PBEsol ΔSCF on r²SCAN+rVV10 geometries run on uncovered (110) face of molybdenum, Cl atom (bonded to Si) of intact adsorbed SiH2Cl2, surface coverage 0.89 nm⁻² (remark: not checked against measurements; at best metastable, as a reacted form is lower) finished: Cl 2p3/2 core-level shift (CLS) from Cl bound to Si in gas-phase SiH2Cl2 after conversion to the vacuum scale by adding the adsorbate-free surface's work function = -2.61 eV
r²SCAN ΔSCF on r²SCAN+rVV10 geometries run on clean α-Al2O3(0001) slab, Cl atom (in Cl4Nb; bonded to Nb; one of 2 alike) of reacted NbCl5 (split into Cl4Nb (on Al and O) and Cl (on Al)), surface coverage 0.73 nm⁻² (remark: not checked against measurements; other products may be lower) finished: Cl 2p3/2 XPS chemical shift from gas-phase NbCl5 (reference averaged over its chemically distinct Cl atoms bonded to Nb) = -2.25 eV, initial-state part of the Cl 2p3/2 shift (relative to Cl bonded to Nb in gaseous NbCl5, the mean over its unlike such atoms) = -1.21 eV, final-state (screening) part of the Cl 2p3/2 shift (relative to Cl bonded to Nb in gaseous NbCl5, the mean over its unlike such atoms) = -1.04 eV
PBEsol ΔSCF on r²SCAN+rVV10 geometries run on uncovered (0001) face of cobalt, Cl atom (bonded to 3 Co of the surface) of the adsorbed product of the step MoOCl4 → MoOCl3* + Cl*, surface coverage 1.19 nm⁻² (remark: not checked against measurements; the product may have lower forms) finished: Cl 2p3/2 core-level shift (CLS) from Cl bound to Mo in gas-phase MoOCl4 after conversion to the vacuum scale by adding the adsorbate-free surface's work function = -2.04 eV
PBEsol ΔSCF on r²SCAN+rVV10 geometries run on α-cristobalite SiO2(101) with 4.9 single silanols per nm², Cl atom (in AlCl3HHfO2; bonded to Hf; accepting 2 H bonds from O) of the adsorbed product of the step Al-O-H* + HfCl4 → Al-O-HfCl3* + HCl (earlier: AlMe3 monomer binds at O-H and loses Me as CH4, then H2O replaces the grafted group's Me with OH, releasing CH4 (twice)), coverage 0.61 per nm² (remark: not checked against measurements; the product may have lower forms) finished: Cl 2p3/2 binding energy shift relative to Cl bonded to Hf in gas-phase HfCl4 = -1.20 eV
RPBE ΔSCF on r²SCAN+rVV10 geometries run on clean TiN(100), Cl atom (bonded to Mo, and to Ti of the surface; one of 2 alike) of intact adsorbed MoO2Cl2, surface coverage 0.86 nm⁻² (remark: not checked against measurements) finished: Cl 2p3/2 core-level shift (CLS) from Cl bound to Mo in gas-phase MoO2Cl2 after conversion to the vacuum scale by adding the adsorbate-free surface's work function = -4.87 eV
RPBE ΔSCF on r²SCAN+rVV10 geometries run on uncovered (0001) face of ruthenium, Cl atom (bonded to 3 Ru of the surface; one of 4 alike) of reacted SnCl4 (split into Sn (on Ru) and 4 × Cl (on Ru)), surface coverage 0.99 nm⁻² (remark: not checked against measurements; other products may be lower) finished: Cl 2p3/2 core-level shift (CLS) from Cl bound to Sn in gas-phase SnCl4 after conversion to the vacuum scale by adding the adsorbate-free surface's work function = -2.42 eV
r²SCAN ΔSCF on r²SCAN+rVV10 geometries run on bare monoclinic HfO2(001), Cl atom (bonded to Mo, and to Hf of the surface) of intact adsorbed MoO2Cl2, coverage 0.95 per nm² (remark: not checked against measurements; the surface is metastable, as it has a lower form; partly dissociated, with a bond stretched by over 18%; at best metastable, as a reacted form is lower; a bond of the surface opens) finished: Cl 2p3/2 binding energy shift relative to Cl bonded to Mo in gas-phase MoO2Cl2 = -2.73 eV, initial-state contribution to the Cl 2p3/2 core-level shift relative to Cl bonded to Mo in gas-phase MoO2Cl2 = -1.48 eV, final-state component ΔE_final of the Cl 2p3/2 shift from Cl bonded to Mo in MoO2Cl2 gas = -1.25 eV
PBEsol ΔSCF on r²SCAN+rVV10 geometries run on clean RuAl(110), Cl atom (bonded to Al and 2 Ru of the surface; one of 2 alike) of reacted SiMe2Cl2 (split into C2H6Si (on Ru) and 2 × Cl (on Al and Ru)), surface coverage 1.00 nm⁻² (remark: not checked against measurements; other products may be lower) finished: core-level Cl 2p3/2 binding-energy shift (relative to Cl bonded to Si in gaseous SiMe2Cl2, after adding the adsorbate-free surface's work function) = -2.06 eV
r²SCAN ΔSCF on r²SCAN+rVV10 geometries run on Si(100)-(2×1) with the dangling bond of every dimer atom saturated by one Cl, Cl atom (in CH3AlCl; bonded to Al) of reacted AlMe2Cl (split into CH3AlCl2 (with Cl from the slab, with no bond to the surface) and CH3 (on Si)), surface coverage 0.85 nm⁻² (remark: not checked against measurements; other products may be lower) finished: core-level Cl 2p3/2 binding-energy shift (relative to Cl bonded to Al in gaseous AlMe2Cl) = -0.64 eV, initial-state part of the Cl 2p3/2 shift (relative to Cl bonded to Al in gaseous AlMe2Cl) = 0.46 eV, final-state (screening) part of the Cl 2p3/2 shift (relative to Cl bonded to Al in gaseous AlMe2Cl) = -1.10 eV
r²SCAN ΔSCF on r²SCAN+rVV10 geometries run on GaAs(110), with one OH on each top Ga and one H on each top As, Cl atom (in Cl3Hf; bonded to Hf; Cl-Hf 2.43 Å; one of 2 alike) of the adsorbed product of the step O-H* + HfCl4 → O-HfCl3* + HCl, coverage 0.74 per nm² (remark: not checked against measurements; the surface is metastable, as it has a lower form; the product may have lower forms) finished: Cl 2p3/2 binding energy shift relative to Cl bonded to Hf in gas-phase HfCl4 = -2.87 eV, initial-state contribution to the Cl 2p3/2 core-level shift relative to Cl bonded to Hf in gas-phase HfCl4 = -1.53 eV, final-state component ΔE_final of the Cl 2p3/2 shift from Cl bonded to Hf in HfCl4 gas = -1.34 eV
r²SCAN ΔSCF on r²SCAN+rVV10 geometries run on AlN(10-10) surface with every topmost Al capped by one OH and every topmost N by one H, Cl atom (in ClMoO2; bonded to Mo) of the adsorbed product of the step O-H* + MoO2Cl2 → O-MoO2Cl* + HCl, surface coverage 1.08 nm⁻² (remark: not checked against measurements; the surface is metastable, as it has a lower form; the product may have lower forms) finished: Cl 2p3/2 binding energy shift relative to Cl bonded to Mo in gas-phase MoO2Cl2 = -2.62 eV, initial-state contribution to the Cl 2p3/2 core-level shift relative to Cl bonded to Mo in gas-phase MoO2Cl2 = -1.63 eV, final-state component ΔE_final of the Cl 2p3/2 shift from Cl bonded to Mo in MoO2Cl2 gas = -0.99 eV
RPBE ΔSCF on r²SCAN+rVV10 geometries run on (2×2) phase of fcc-site O on Ir(111) at 1/4 ML coverage, Cl atom (in AlCl2; bonded to Al, and to Ir of the surface) of reacted AlMeCl2 (split into AlCl2 (on Ir and O) and CH3 (on O)), surface coverage 0.98 nm⁻² (remark: not checked against measurements; other products may be lower) finished: core-level Cl 2p3/2 binding-energy shift (relative to Cl bonded to Al in gaseous AlMeCl2, after adding the adsorbate-free surface's work function) = -1.86 eV
RPBE ΔSCF on r²SCAN+rVV10 geometries run on clean NiSi(010) slab (Miller indices referred to the Pnma cell with b shortest), Cl atom (in Cl3OW; bonded to W) of reacted WOCl4 (split into Cl3OW (on Ni and Si) and Cl (on Si)), surface coverage 0.89 nm⁻² (remark: not checked against measurements; the thin slab distorts; the surface is metastable, as it has a lower form; other products may be lower) finished: Cl 2p3/2 core-level shift (CLS) from Cl bound to W in gas-phase WOCl4 after conversion to the vacuum scale by adding the adsorbate-free surface's work function = -2.83 eV
PBEsol ΔSCF on r²SCAN+rVV10 geometries run on β-Si3N4(0001) with 6.0 NH2 and 6.0 NH per nm², Cl atom (in Cl2H2HfN; bonded to Hf; accepting an H bond from N; one of 2 alike) of the adsorbed product of the step N-HfCl3* + NH3 → N-HfCl2(NH2)* + HCl (earlier: HfCl4 binds at N-H and loses Cl as HCl), coverage 0.67 per nm² (remark: not checked against measurements; the product may have lower forms) finished: Cl 2p3/2 binding energy shift relative to Cl bonded to Hf in gas-phase HfCl4 = -4.50 eV
PBEsol ΔSCF on r²SCAN+rVV10 geometries run on hydroxylated m-ZrO2(-111) slab with 4.5 bridge-bonded OH per nm² of surface, Cl atom (bonded to Zr of the surface; accepting an H bond from O; one of 2 alike) of reacted SiH2Cl2 (split into SiH2 (on O) and 2 × Cl (on Zr)), surface coverage 0.75 nm⁻² (remark: not checked against measurements; other products may be lower) finished: Cl 2p3/2 binding energy shift relative to Cl bonded to Si in gas-phase SiH2Cl2 = -4.11 eV
RPBE ΔSCF on r²SCAN+rVV10 geometries run on uncovered (111) face of rhodium, Cl atom (in Cl4Nb; bonded to Nb) of reacted NbCl5 (split into Cl4Nb (on Rh) and Cl (on Rh)), surface coverage 1.01 nm⁻² (remark: not checked against measurements; other products may be lower) finished: Cl 2p3/2 binding energy shift relative to the average over inequivalent Cl atoms bonded to Nb in gas-phase NbCl5, with the adsorbate-free surface's work function added = -2.70 eV